Simulation summary

We ran r2SCAN+rVV10 on Li2BaThBr8 (P2/m) and found that its band centre from the valence band top (filled shells, Br 4p) is -1.29 eV.
When ordered CdSn0.5Ge0.5P2 (I-4) is calculated with DFT-HSE06, the calculated band gap is 1.4 eV.